DFT-PBEsol predicts that the point defect Br(Cl) in elpasolite Cs₂NaLaCl₆ (space group Fm3̄m, no. 225) (substitution level 1/18) has a theoretical widest gap near the Fermi level of 4.840 eV and a theoretical gap between filled and empty levels of 4.840 eV.
DFT-HSE06 predicts that orthorhombic potassium copper niobium sulfide (K₂CuNbS₄) (space group Fddd, no. 70) has a theoretical band gap of 3.00 eV.